GaAl2Sb3 (Cc) | r²SCAN+rVV10 | lattice thermal conductivity along the a axis at room temperature from the Boltzmann transport equation with r2SCAN: 42.12 W/mK | phonon thermal conductivity along b at room temperature from r²SCAN Boltzmann transport calculations: 40.14 W/mK | c-axis lattice thermal conductivity at room temperature from the Boltzmann transport equation with r2SCAN: 39.51 W/mK | mean free path above which phonons carry half of the heat at room temperature (Boltzmann transport, r²SCAN): 1194.0 nm | directionally averaged lattice thermal conductivity κ_l at room temperature for a monoisotopic composition (Peierls–Boltzmann equation, r2SCAN): 41.57 W/mK | four-phonon (4ph) share of scattering among the phonons responsible for heat transport at room temperature from the Peierls–Boltzmann equation in r2SCAN: 18.3 %
LuVSe2 (R-3m, #166) | r2SCAN meta-GGA | K_0: 75 GPa
ScGeNbN4 (P4_1, #76) | a learned potential, harmonic, on a structure that the potential relaxed and DFT didn't | MLIP-predicted lowest ω_opt(Γ) (< 0 if imaginary): 105 cm⁻¹ | highest zone-centre mode wavenumber from an ML force field neglecting LO/TO splitting: 836 cm⁻¹ | lowest cell-doubling zone-boundary phonon frequency (MLIP, imaginary modes shown as negative): 88 cm⁻¹ | wavenumber of the largest imaginary mode from a machine-learned force field (written as negative, 0 if absent): 0 cm⁻¹ | upper limit of the phonon spectrum predicted by an ML potential: 837 cm⁻¹ | MLIP-predicted mean phonon wavenumber: 420 cm⁻¹
ordered ScGe0.5Si0.5O (P-4m2, #115), (102) surface plane | r2SCAN meta-GGA | surface energy per unit area: 1.09 J/m²